Relaxed structures from a DFT study of Ta on Si's site at the Si core of the basal 30° Shockley partial in SiC (P63mc)

They can include metastable forms and reference structures, such as a clean host or a free molecule. Learned potentials proposed many of the starting structures, and made any amorphous part.

The defect in the perfect supercell (C448Si447Ta, charge -1, net moment 2 μB), relaxed in r2SCAN:
896
Lattice="18.6574 -20.1532 -1.5388 18.6574 20.1532 1.5388 0 0 12.3107" pbc="T T T"
Si 17.768 -17.627 0
C 17.767 -15.729 0
Si 15.992 -15.114 0
Si 21.325 -15.113 0
C 15.991 -13.223 0
C 21.324 -13.221 0
Si 14.215 -12.595 0
Si 19.546 -12.594 0
Si 24.876 -12.595 0
C 14.215 -10.7 0
C 19.546 -10.698 0
C 24.876 -10.7 0
Si 10.662 -10.078 0
Si 15.992 -10.077 0
Si 21.323 -10.077 0
Si 26.653 -10.078 0
C 10.664 -8.19 0
C 15.993 -8.188 0
C 21.323 -8.187 0
C 26.652 -8.189 0
Si 7.111 -7.56 -0.001
Si 12.44 -7.558 0
Si 17.77 -7.557 0
Si 23.099 -7.558 0
Si 28.429 -7.558 0
C 7.119 -5.668 -0.002
C 12.443 -5.664 0
C 17.77 -5.663 0
C 23.099 -5.663 0
C 28.427 -5.664 0.001
Si 5.341 -5.043 0
Si 10.665 -5.04 0
Si 15.994 -5.039 0
Si 21.323 -5.039 0
Si 26.652 -5.04 0
Si 31.983 -5.039 0
C 5.37 -3.155 -0.014
C 10.669 -3.152 -0.001
C 15.995 -3.151 0
C 21.322 -3.151 0
C 26.649 -3.151 0
C 31.976 -3.151 -0.001
Si 3.591 -2.53 -0.003
Si 8.891 -2.521 -0.002
Si 14.218 -2.52 0
Si 19.546 -2.52 0
Si 24.875 -2.52 0
Si 30.203 -2.52 0
C 3.559 -0.626 0.003
C 8.889 -0.626 0
C 14.217 -0.625 0
C 19.546 -0.625 0
C 24.874 -0.625 0
C 30.203 -0.625 0
C 35.535 -0.625 -0.005
Si 5.332 -0.002 0
Si 10.663 -0.002 0
Si 15.993 -0.002 0
Si 21.322 -0.002 0
Si 26.652 -0.002 0
Si 31.983 -0.003 0
C 18.578 16.941 1.407
Si 18.653 -20.112 1.544
Si 20.435 -17.628 1.538
C 15.103 -15.738 1.539
C 20.435 -15.729 1.54
Si 18.656 -15.112 1.54
C 13.326 -13.226 1.539
C 18.657 -13.221 1.539
C 23.989 -13.222 1.54
Si 16.88 -12.594 1.539
Si 22.211 -12.594 1.539
C 11.55 -10.702 1.539
C 16.88 -10.698 1.539
C 22.211 -10.699 1.539
Si 13.327 -10.077 1.539
Si 18.658 -10.076 1.539
Si 23.988 -10.077 1.539
C 7.999 -8.192 1.539
C 13.328 -8.189 1.539
C 18.658 -8.187 1.539
C 23.987 -8.188 1.539
C 29.317 -8.19 1.539
Si 9.775 -7.559 1.539
Si 15.105 -7.558 1.539
Si 20.434 -7.557 1.539
Si 25.764 -7.558 1.539
C 9.78 -5.665 1.539
C 15.106 -5.663 1.539
C 20.434 -5.662 1.539
C 25.763 -5.663 1.539
C 31.092 -5.664 1.539
Si 8.003 -5.041 1.539
Si 13.329 -5.04 1.539
Si 18.658 -5.039 1.539
Si 23.987 -5.039 1.539
Si 29.317 -5.04 1.539
C 8.01 -3.153 1.539
C 13.331 -3.151 1.539
C 18.658 -3.151 1.539
C 23.986 -3.151 1.539
C 29.313 -3.151 1.539
Si 6.232 -2.522 1.539
Si 11.554 -2.521 1.539
Si 16.882 -2.52 1.539
Si 22.21 -2.52 1.539
Si 27.539 -2.52 1.539
Si 32.87 -2.52 1.539
C 6.225 -0.626 1.539
C 11.553 -0.626 1.539
C 16.882 -0.625 1.539
C 22.21 -0.625 1.539
C 27.539 -0.625 1.539
C 32.869 -0.625 1.539
C 0.887 -0.391 1.539
Si 2.67 0.037 1.539
Si 7.998 -0.002 1.539
Si 13.328 -0.002 1.539
Si 18.658 -0.002 1.539
Si 23.987 -0.002 1.539
Si 29.317 -0.002 1.539
Si 34.655 -0.005 1.539
C 2.689 1.927 1.539
C 8 1.888 1.539
C 13.328 1.887 1.539
C 18.658 1.886 1.539
C 23.987 1.887 1.539
C 29.317 1.887 1.539
C 34.648 1.888 1.539
Si 4.452 2.536 1.539
Si 9.774 2.518 1.539
Si 15.104 2.518 1.539
Si 20.434 2.518 1.539
Si 25.765 2.518 1.539
Si 31.096 2.517 1.539
C 4.451 4.429 1.539
C 9.774 4.413 1.539
C 15.104 4.412 1.539
C 20.434 4.412 1.539
C 25.765 4.412 1.539
C 31.095 4.414 1.539
Si 7.996 5.037 1.539
Si 13.327 5.036 1.539
Si 18.658 5.036 1.539
Si 23.988 5.036 1.539
Si 29.319 5.036 1.539
C 7.996 6.926 1.539
C 13.326 6.923 1.539
C 18.657 6.923 1.539
C 23.988 6.924 1.539
C 29.319 6.925 1.539
Si 11.549 7.556 1.539
Si 16.88 7.555 1.539
Si 22.212 7.556 1.539
Si 27.542 7.556 1.539
C 16.88 9.447 1.539
C 22.212 9.448 1.538
C 27.543 9.45 1.539
C 11.548 9.45 1.539
Si 13.326 10.074 1.539
Si 18.658 10.074 1.539
Si 23.99 10.072 1.537
C 13.324 11.962 1.539
C 18.656 11.959 1.537
C 23.994 11.955 1.535
Si 15.103 12.594 1.539
Si 20.436 12.594 1.538
C 15.1 14.487 1.538
C 20.435 14.484 1.539
Si 18.644 15.092 1.516
Si 16.855 17.624 1.511
C 18.645 -18.224 1.558
Si 17.763 -17.616 3.086
C 17.764 -15.724 3.084
Si 15.989 -15.111 3.079
Si 21.322 -15.114 3.077
C 15.99 -13.222 3.078
C 21.323 -13.223 3.078
Si 14.214 -12.595 3.078
Si 19.546 -12.594 3.078
Si 24.877 -12.595 3.079
C 14.215 -10.7 3.078
C 19.546 -10.698 3.078
C 24.876 -10.7 3.078
Si 10.662 -10.078 3.078
Si 15.992 -10.077 3.078
Si 21.323 -10.077 3.078
Si 26.653 -10.078 3.078
C 10.664 -8.19 3.078
C 15.993 -8.188 3.078
C 21.323 -8.187 3.078
C 26.652 -8.189 3.078
Si 7.111 -7.56 3.078
Si 12.44 -7.558 3.078
Si 17.769 -7.557 3.078
Si 23.099 -7.558 3.078
Si 28.429 -7.558 3.078
C 7.119 -5.668 3.08
C 12.443 -5.664 3.078
C 17.77 -5.662 3.078
C 23.099 -5.663 3.078
C 28.427 -5.664 3.078
Si 5.341 -5.043 3.078
Si 10.665 -5.04 3.078
Si 15.994 -5.039 3.078
Si 21.323 -5.039 3.077
Si 26.652 -5.04 3.078
Si 31.983 -5.039 3.078
C 5.37 -3.155 3.092
C 10.669 -3.152 3.079
C 15.995 -3.151 3.078
C 21.322 -3.151 3.078
C 26.649 -3.151 3.077
C 31.976 -3.151 3.079
Si 3.592 -2.53 3.08
Si 8.891 -2.521 3.079
Si 14.217 -2.52 3.078
Si 19.546 -2.52 3.078
Si 24.875 -2.52 3.078
Si 30.203 -2.52 3.078
C 3.56 -0.626 3.075
C 8.889 -0.626 3.078
C 14.217 -0.625 3.078
C 19.546 -0.625 3.078
C 24.874 -0.625 3.078
C 30.203 -0.625 3.078
C 35.535 -0.625 3.083
Si 5.332 -0.002 3.077
Si 10.663 -0.002 3.078
Si 15.993 -0.002 3.078
Si 21.322 -0.001 3.078
Si 26.652 -0.002 3.078
Si 31.983 -0.003 3.078
C 5.336 1.891 3.078
C 10.664 1.887 3.078
C 15.993 1.886 3.078
C 21.323 1.887 3.078
C 26.652 1.887 3.078
C 31.982 1.888 3.078
Si 7.109 2.518 3.078
Si 12.439 2.517 3.078
Si 17.769 2.518 3.078
Si 23.099 2.518 3.078
Si 28.43 2.518 3.078
Si 33.762 2.518 3.078
C 7.111 4.415 3.078
C 12.439 4.412 3.078
C 17.769 4.411 3.078
C 23.1 4.412 3.078
C 28.43 4.413 3.078
Si 5.333 5.041 3.078
Si 10.662 5.036 3.078
Si 15.992 5.036 3.078
Si 21.323 5.036 3.078
Si 26.654 5.036 3.078
Si 31.985 5.037 3.078
C 10.661 6.925 3.078
C 15.992 6.923 3.078
C 21.323 6.923 3.078
C 26.654 6.924 3.078
Si 8.884 7.557 3.078
Si 14.215 7.555 3.078
Si 19.546 7.555 3.078
Si 24.877 7.555 3.078
Si 30.207 7.556 3.078
C 14.214 9.449 3.078
C 19.546 9.448 3.078
C 24.878 9.448 3.078
C 8.883 9.451 3.078
Si 10.66 10.075 3.078
Si 15.991 10.074 3.078
Si 21.324 10.074 3.078
Si 26.654 10.074 3.078
C 15.99 11.96 3.078
C 21.327 11.959 3.078
Si 12.437 12.595 3.078
Si 17.767 12.593 3.078
Si 23.111 12.583 3.078
C 17.767 14.484 3.078
C 23.128 14.461 3.078
Si 15.994 15.116 3.078
Si 21.353 15.094 3.077
C 21.481 16.94 3.077
C 15.986 17.003 3.078
Ta 19.542 17.701 3.079
C 18.654 -18.261 4.618
Si 20.433 -17.636 4.615
C 15.1 -15.737 4.617
C 20.433 -15.737 4.616
Si 18.656 -15.111 4.619
C 13.326 -13.226 4.617
C 18.658 -13.221 4.618
C 23.988 -13.226 4.617
Si 16.881 -12.594 4.617
Si 22.211 -12.595 4.617
C 11.55 -10.702 4.617
C 16.881 -10.699 4.617
C 22.211 -10.699 4.617
Si 13.327 -10.077 4.617
Si 18.658 -10.076 4.617
Si 23.988 -10.077 4.617
C 8 -8.191 4.618
C 13.328 -8.189 4.617
C 18.658 -8.187 4.617
C 23.987 -8.188 4.617
C 29.316 -8.19 4.617
Si 9.775 -7.559 4.617
Si 15.105 -7.558 4.617
Si 20.434 -7.557 4.617
Si 25.764 -7.558 4.616
C 9.78 -5.665 4.618
C 15.106 -5.663 4.617
C 20.435 -5.662 4.616
C 25.762 -5.663 4.616
C 31.091 -5.665 4.616
Si 8.003 -5.04 4.618
Si 13.33 -5.04 4.617
Si 18.658 -5.039 4.616
Si 23.987 -5.039 4.616
Si 29.316 -5.04 4.616
C 8.013 -3.152 4.623
C 13.331 -3.151 4.617
C 18.659 -3.151 4.616
C 23.985 -3.151 4.616
C 29.312 -3.151 4.616
Si 6.237 -2.521 4.623
Si 11.554 -2.52 4.617
Si 16.882 -2.52 4.616
Si 22.21 -2.52 4.616
Si 27.538 -2.52 4.616
Si 32.855 -2.521 4.626
C 0.884 -0.625 4.616
C 6.226 -0.625 4.618
C 11.553 -0.625 4.617
C 16.882 -0.625 4.616
C 22.21 -0.625 4.616
C 27.538 -0.625 4.617
C 32.865 -0.625 4.619
Si 2.662 -0.005 4.61
Si 7.998 -0.002 4.617
Si 13.328 -0.002 4.617
Si 18.658 -0.002 4.616
Si 23.987 -0.001 4.616
Si 29.316 -0.002 4.617
Si 34.647 -0.002 4.617
C 2.665 1.888 4.616
C 8 1.888 4.617
C 13.329 1.887 4.617
C 18.658 1.886 4.616
C 23.987 1.887 4.616
C 29.316 1.887 4.617
C 34.645 1.891 4.62
Si 4.441 2.517 4.615
Si 9.774 2.518 4.617
Si 15.104 2.518 4.617
Si 20.434 2.518 4.616
Si 25.764 2.518 4.616
Si 31.095 2.518 4.616
C 4.443 4.415 4.616
C 9.774 4.413 4.617
C 15.104 4.412 4.617
C 20.434 4.412 4.617
C 25.765 4.412 4.616
C 31.094 4.414 4.617
Si 7.997 5.037 4.617
Si 13.327 5.036 4.617
Si 18.658 5.036 4.616
Si 23.988 5.036 4.617
Si 29.319 5.036 4.617
C 7.996 6.926 4.617
C 13.326 6.923 4.616
C 18.657 6.923 4.616
C 23.988 6.924 4.617
C 29.319 6.925 4.617
Si 11.549 7.556 4.617
Si 16.88 7.555 4.617
Si 22.212 7.556 4.617
Si 27.542 7.556 4.617
C 16.88 9.447 4.617
C 22.212 9.448 4.617
C 27.543 9.45 4.617
C 11.548 9.45 4.617
Si 13.326 10.074 4.617
Si 18.658 10.074 4.617
Si 23.99 10.072 4.619
C 13.324 11.962 4.617
C 18.656 11.959 4.618
C 23.994 11.955 4.62
Si 15.103 12.594 4.617
Si 20.436 12.594 4.617
C 15.1 14.487 4.617
C 20.435 14.485 4.616
Si 18.643 15.092 4.64
Si 16.855 17.624 4.644
C 18.577 16.941 4.749
Si 17.768 -17.634 6.155
C 17.767 -15.736 6.155
Si 15.991 -15.115 6.155
Si 21.321 -15.117 6.155
C 15.992 -13.225 6.155
C 21.323 -13.225 6.155
Si 14.215 -12.596 6.155
Si 19.547 -12.593 6.155
Si 24.876 -12.597 6.155
C 14.216 -10.7 6.155
C 19.547 -10.697 6.155
C 24.876 -10.701 6.155
Si 10.662 -10.078 6.156
Si 15.993 -10.077 6.155
Si 21.323 -10.076 6.155
Si 26.652 -10.078 6.155
C 10.664 -8.19 6.156
C 15.993 -8.188 6.155
C 21.323 -8.187 6.155
C 26.651 -8.19 6.155
Si 7.109 -7.558 6.155
Si 12.44 -7.558 6.156
Si 17.77 -7.557 6.155
Si 23.099 -7.557 6.155
Si 28.428 -7.559 6.155
C 7.111 -5.664 6.155
C 12.443 -5.664 6.156
C 17.771 -5.662 6.155
C 23.099 -5.663 6.155
C 28.425 -5.664 6.155
Si 5.331 -5.038 6.154
Si 10.666 -5.04 6.156
Si 15.994 -5.039 6.155
Si 21.323 -5.039 6.155
Si 26.651 -5.04 6.155
Si 31.977 -5.041 6.157
C 5.337 -3.15 6.156
C 10.671 -3.151 6.157
C 15.995 -3.151 6.155
C 21.322 -3.151 6.155
C 26.648 -3.151 6.155
C 31.965 -3.152 6.16
Si 3.555 -2.52 6.154
Si 8.893 -2.52 6.158
Si 14.219 -2.52 6.155
Si 19.546 -2.52 6.155
Si 24.873 -2.52 6.155
Si 30.197 -2.521 6.158
C 3.555 -0.624 6.154
C 8.89 -0.625 6.156
C 14.218 -0.625 6.155
C 19.546 -0.625 6.155
C 24.873 -0.625 6.155
C 30.2 -0.625 6.156
C 35.534 -0.626 6.157
Si -0.001 -0.002 6.154
Si 5.33 -0.003 6.154
Si 10.664 -0.002 6.156
Si 15.993 -0.002 6.155
Si 21.322 -0.002 6.155
Si 26.651 -0.001 6.155
Si 31.98 -0.002 6.156
C 5.332 1.888 6.155
C 10.664 1.887 6.156
C 15.993 1.886 6.155
C 21.323 1.886 6.155
C 26.651 1.887 6.155
C 31.98 1.888 6.156
Si 7.107 2.517 6.155
Si 12.439 2.518 6.155
Si 17.77 2.518 6.155
Si 23.099 2.518 6.155
Si 28.429 2.518 6.155
Si 33.758 2.518 6.156
C 7.108 4.413 6.155
C 12.439 4.412 6.155
C 17.769 4.411 6.155
C 23.1 4.412 6.155
C 28.429 4.413 6.155
Si 5.33 5.036 6.155
Si 10.662 5.036 6.155
Si 15.992 5.036 6.155
Si 21.323 5.036 6.155
Si 26.653 5.036 6.155
Si 31.983 5.037 6.156
C 10.661 6.925 6.155
C 15.992 6.923 6.155
C 21.323 6.923 6.155
C 26.654 6.924 6.155
Si 8.884 7.556 6.155
Si 14.214 7.554 6.155
Si 19.546 7.555 6.155
Si 24.877 7.555 6.156
Si 30.207 7.557 6.156
C 14.212 9.447 6.156
C 19.546 9.447 6.155
C 24.879 9.448 6.157
C 8.884 9.451 6.155
Si 10.66 10.075 6.155
Si 15.989 10.071 6.155
Si 21.323 10.074 6.155
Si 26.654 10.074 6.156
C 15.986 11.954 6.156
C 21.324 11.96 6.156
Si 12.436 12.594 6.155
Si 17.763 12.582 6.163
Si 23.1 12.595 6.155
C 17.754 14.461 6.174
C 23.102 14.488 6.154
Si 15.984 15.109 6.162
Si 21.321 15.117 6.152
C 15.957 16.998 6.176
C 21.325 17.003 6.154
Si 19.533 17.624 6.183
C 18.654 -18.261 7.693
Si 20.433 -17.636 7.696
C 15.1 -15.737 7.693
C 20.433 -15.737 7.694
Si 18.656 -15.111 7.692
C 13.326 -13.226 7.694
C 18.658 -13.221 7.693
C 23.988 -13.226 7.694
Si 16.881 -12.594 7.694
Si 22.211 -12.595 7.694
C 11.551 -10.702 7.694
C 16.881 -10.699 7.694
C 22.211 -10.699 7.694
Si 13.327 -10.077 7.694
Si 18.658 -10.076 7.694
Si 23.988 -10.077 7.694
C 7.998 -8.19 7.694
C 13.329 -8.189 7.694
C 18.658 -8.187 7.694
C 23.987 -8.188 7.694
C 29.315 -8.191 7.694
Si 9.774 -7.558 7.694
Si 15.105 -7.558 7.694
Si 20.434 -7.557 7.694
Si 25.764 -7.558 7.694
C 9.777 -5.664 7.694
C 15.107 -5.663 7.694
C 20.435 -5.662 7.694
C 25.763 -5.663 7.694
C 31.086 -5.666 7.694
Si 7.998 -5.039 7.694
Si 13.33 -5.04 7.694
Si 18.658 -5.039 7.694
Si 23.987 -5.039 7.694
Si 29.313 -5.04 7.694
C 8.003 -3.151 7.694
C 13.333 -3.151 7.694
C 18.659 -3.151 7.694
C 23.985 -3.151 7.694
C 29.305 -3.152 7.694
Si 6.222 -2.52 7.694
Si 11.557 -2.52 7.694
Si 16.882 -2.52 7.694
Si 22.21 -2.52 7.694
Si 27.535 -2.52 7.694
Si 32.863 -2.522 7.694
C 0.887 -0.624 7.694
C 6.223 -0.625 7.694
C 11.555 -0.625 7.694
C 16.882 -0.625 7.694
C 22.21 -0.625 7.694
C 27.536 -0.625 7.694
C 32.867 -0.626 7.694
Si 2.665 -0.003 7.694
Si 7.998 -0.002 7.694
Si 13.329 -0.002 7.694
Si 18.658 -0.002 7.694
Si 23.987 -0.002 7.694
Si 29.314 -0.001 7.694
Si 34.647 -0.002 7.694
C 2.665 1.889 7.694
C 7.998 1.888 7.694
C 13.329 1.887 7.694
C 18.658 1.886 7.694
C 23.987 1.887 7.694
C 29.315 1.888 7.694
C 34.646 1.889 7.694
Si 4.441 2.517 7.694
Si 9.773 2.517 7.694
Si 15.104 2.518 7.694
Si 20.434 2.518 7.694
Si 25.764 2.518 7.694
Si 31.093 2.518 7.694
C 4.442 4.414 7.694
C 9.774 4.413 7.694
C 15.104 4.412 7.694
C 20.434 4.411 7.694
C 25.764 4.412 7.694
C 31.093 4.414 7.694
Si 7.995 5.036 7.694
Si 13.327 5.036 7.694
Si 18.658 5.035 7.694
Si 23.988 5.036 7.694
Si 29.318 5.037 7.694
C 7.996 6.926 7.694
C 13.326 6.923 7.694
C 18.657 6.922 7.694
C 23.988 6.924 7.694
C 29.318 6.926 7.694
Si 11.549 7.556 7.694
Si 16.88 7.554 7.694
Si 22.212 7.556 7.694
Si 27.542 7.556 7.694
C 11.548 9.45 7.694
C 16.88 9.447 7.694
C 22.212 9.449 7.695
C 27.543 9.45 7.695
Si 13.325 10.073 7.694
Si 18.659 10.07 7.696
Si 23.989 10.075 7.694
C 13.322 11.96 7.695
C 18.658 11.954 7.697
C 23.99 11.963 7.695
Si 15.1 12.592 7.695
Si 20.433 12.595 7.694
C 15.092 14.484 7.697
C 20.432 14.488 7.694
Si 18.651 15.11 7.698
C 18.65 16.998 7.718
Si 16.872 17.63 7.7
Si 17.763 -17.616 9.225
C 17.764 -15.724 9.226
Si 15.989 -15.111 9.231
Si 21.322 -15.114 9.233
C 15.99 -13.222 9.233
C 21.323 -13.223 9.232
Si 14.214 -12.595 9.233
Si 19.546 -12.594 9.233
Si 24.876 -12.595 9.232
C 14.215 -10.7 9.233
C 19.546 -10.698 9.233
C 24.876 -10.7 9.232
Si 10.662 -10.078 9.233
Si 15.992 -10.077 9.233
Si 21.323 -10.077 9.233
Si 26.652 -10.078 9.233
C 10.664 -8.19 9.232
C 15.993 -8.188 9.233
C 21.323 -8.187 9.233
C 26.651 -8.189 9.233
Si 7.109 -7.558 9.233
Si 12.44 -7.558 9.233
Si 17.77 -7.557 9.233
Si 23.099 -7.558 9.233
Si 28.428 -7.559 9.233
C 7.111 -5.664 9.233
C 12.443 -5.664 9.232
C 17.771 -5.662 9.233
C 23.099 -5.663 9.233
C 28.426 -5.664 9.234
Si 5.332 -5.038 9.234
Si 10.666 -5.04 9.232
Si 15.994 -5.039 9.233
Si 21.323 -5.039 9.233
Si 26.651 -5.04 9.233
Si 31.977 -5.041 9.231
C 5.337 -3.15 9.232
C 10.671 -3.151 9.231
C 15.995 -3.151 9.233
C 21.322 -3.151 9.233
C 26.648 -3.151 9.234
C 31.965 -3.152 9.228
Si 3.555 -2.52 9.235
Si 8.893 -2.52 9.23
Si 14.219 -2.52 9.233
Si 19.546 -2.52 9.233
Si 24.873 -2.52 9.233
Si 30.197 -2.521 9.231
C 3.555 -0.624 9.234
C 8.89 -0.625 9.232
C 14.218 -0.625 9.233
C 19.546 -0.625 9.233
C 24.873 -0.625 9.233
C 30.2 -0.625 9.232
C 35.534 -0.626 9.232
Si -0.001 -0.002 9.234
Si 5.33 -0.003 9.234
Si 10.664 -0.002 9.232
Si 15.993 -0.002 9.233
Si 21.322 -0.002 9.233
Si 26.651 -0.002 9.233
Si 31.98 -0.002 9.232
C 5.332 1.888 9.233
C 10.664 1.887 9.233
C 15.993 1.886 9.233
C 21.323 1.886 9.233
C 26.651 1.887 9.233
C 31.98 1.888 9.232
Si 7.107 2.517 9.233
Si 12.439 2.518 9.233
Si 17.77 2.518 9.233
Si 23.1 2.518 9.233
Si 28.429 2.518 9.233
Si 33.758 2.519 9.232
C 7.108 4.413 9.233
C 12.439 4.412 9.233
C 17.769 4.411 9.233
C 23.1 4.411 9.233
C 28.429 4.413 9.233
Si 5.33 5.036 9.233
Si 10.662 5.036 9.233
Si 15.992 5.035 9.233
Si 21.323 5.036 9.233
Si 26.653 5.036 9.233
Si 31.983 5.037 9.233
C 10.661 6.925 9.233
C 15.992 6.923 9.233
C 21.323 6.923 9.233
C 26.653 6.925 9.233
Si 8.884 7.556 9.233
Si 14.215 7.555 9.233
Si 19.547 7.554 9.233
Si 24.877 7.556 9.233
Si 30.207 7.557 9.233
C 14.214 9.448 9.233
C 19.547 9.445 9.233
C 8.883 9.451 9.233
C 24.878 9.45 9.233
Si 10.66 10.074 9.233
Si 15.991 10.072 9.233
Si 21.323 10.075 9.233
Si 26.654 10.075 9.233
C 15.989 11.958 9.233
C 21.323 11.962 9.233
Si 12.434 12.593 9.233
Si 17.767 12.591 9.233
Si 23.1 12.596 9.233
C 17.762 14.482 9.233
C 23.101 14.49 9.233
Si 15.986 15.11 9.233
Si 21.32 15.116 9.233
C 15.979 16.998 9.233
C 21.324 17.003 9.233
Si 19.541 17.632 9.233
C 18.65 16.998 10.748
Si 18.652 -20.113 10.767
C 18.645 -18.225 10.752
Si 20.434 -17.628 10.772
C 15.103 -15.738 10.771
C 20.435 -15.729 10.771
Si 18.656 -15.112 10.77
C 13.326 -13.226 10.772
C 18.657 -13.221 10.771
C 23.989 -13.223 10.77
Si 16.88 -12.594 10.772
Si 22.211 -12.594 10.771
C 11.55 -10.702 10.772
C 16.88 -10.698 10.772
C 22.211 -10.699 10.772
Si 13.327 -10.077 10.772
Si 18.658 -10.076 10.772
Si 23.988 -10.077 10.772
C 8 -8.191 10.77
C 13.328 -8.189 10.772
C 18.658 -8.187 10.772
C 23.987 -8.188 10.772
C 29.316 -8.19 10.772
Si 9.775 -7.559 10.771
Si 15.105 -7.558 10.772
Si 20.434 -7.557 10.772
Si 25.764 -7.558 10.772
C 9.78 -5.665 10.77
C 15.106 -5.663 10.772
C 20.435 -5.662 10.772
C 25.762 -5.663 10.772
C 31.091 -5.665 10.772
Si 8.003 -5.04 10.77
Si 13.33 -5.04 10.772
Si 18.658 -5.039 10.772
Si 23.987 -5.039 10.772
Si 29.316 -5.04 10.772
C 8.013 -3.152 10.765
C 13.331 -3.151 10.772
C 18.659 -3.151 10.772
C 23.985 -3.151 10.772
C 29.312 -3.151 10.772
Si 6.237 -2.521 10.766
Si 11.554 -2.52 10.771
Si 16.882 -2.52 10.772
Si 22.21 -2.52 10.772
Si 27.538 -2.52 10.772
Si 32.855 -2.521 10.763
C 0.884 -0.625 10.772
C 6.226 -0.625 10.77
C 11.553 -0.625 10.772
C 16.882 -0.625 10.772
C 22.21 -0.625 10.772
C 27.538 -0.625 10.772
C 32.865 -0.625 10.77
Si 2.662 -0.005 10.779
Si 7.998 -0.002 10.771
Si 13.328 -0.002 10.772
Si 18.658 -0.002 10.772
Si 23.987 -0.002 10.772
Si 29.316 -0.002 10.772
Si 34.647 -0.002 10.771
C 2.665 1.889 10.773
C 8 1.888 10.771
C 13.329 1.887 10.772
C 18.658 1.886 10.772
C 23.987 1.887 10.772
C 29.316 1.887 10.772
C 34.645 1.891 10.769
Si 4.441 2.517 10.774
Si 9.774 2.518 10.771
Si 15.104 2.518 10.772
Si 20.434 2.518 10.772
Si 25.764 2.518 10.772
Si 31.095 2.518 10.772
C 4.443 4.415 10.773
C 9.774 4.413 10.771
C 15.104 4.411 10.772
C 20.434 4.411 10.772
C 25.764 4.412 10.772
C 31.094 4.414 10.772
Si 7.997 5.037 10.771
Si 13.327 5.035 10.772
Si 18.657 5.035 10.772
Si 23.988 5.036 10.772
Si 29.319 5.036 10.772
C 7.996 6.926 10.771
C 13.326 6.923 10.772
C 18.657 6.922 10.772
C 23.988 6.924 10.771
C 29.319 6.925 10.772
Si 11.549 7.556 10.772
Si 16.88 7.554 10.772
Si 22.212 7.556 10.772
Si 27.542 7.556 10.772
C 11.548 9.45 10.772
C 16.88 9.447 10.772
C 22.212 9.449 10.772
C 27.543 9.45 10.771
Si 13.325 10.073 10.772
Si 18.659 10.071 10.771
Si 23.989 10.075 10.772
C 13.322 11.96 10.772
C 18.658 11.954 10.769
C 23.99 11.963 10.771
Si 15.1 12.592 10.771
Si 20.433 12.595 10.772
C 15.092 14.484 10.769
C 20.432 14.488 10.772
Si 18.651 15.11 10.769
Si 16.872 17.63 10.767
C 5.336 1.891 12.311
C 10.664 1.887 12.31
C 15.993 1.886 12.311
C 21.323 1.886 12.311
C 26.652 1.887 12.311
C 31.982 1.888 12.311
Si 7.109 2.518 12.31
Si 12.439 2.517 12.311
Si 17.769 2.518 12.311
Si 23.099 2.518 12.311
Si 28.43 2.518 12.311
Si 33.762 2.518 12.311
C 7.11 4.415 12.31
C 12.439 4.412 12.311
C 17.769 4.411 12.311
C 23.099 4.412 12.311
C 28.43 4.413 12.311
Si 5.333 5.041 12.31
Si 10.662 5.036 12.311
Si 15.992 5.036 12.311
Si 21.323 5.036 12.311
Si 26.654 5.036 12.311
Si 31.985 5.037 12.311
C 10.661 6.925 12.311
C 15.992 6.923 12.311
C 21.323 6.923 12.31
C 26.654 6.924 12.311
Si 8.884 7.556 12.311
Si 14.214 7.554 12.311
Si 19.546 7.555 12.311
Si 24.877 7.555 12.31
Si 30.207 7.556 12.311
C 14.212 9.447 12.311
C 19.546 9.447 12.311
C 24.879 9.448 12.309
C 8.883 9.451 12.311
Si 10.66 10.075 12.311
Si 15.989 10.071 12.311
Si 21.323 10.074 12.31
Si 26.655 10.074 12.31
C 15.986 11.954 12.31
C 21.324 11.96 12.31
Si 12.436 12.594 12.311
Si 17.763 12.582 12.303
Si 23.101 12.595 12.311
C 17.753 14.461 12.292
C 23.103 14.488 12.312
Si 15.985 15.109 12.305
Si 21.321 15.117 12.314
C 15.957 16.998 12.29
C 21.325 17.003 12.311
Si 19.533 17.624 12.283
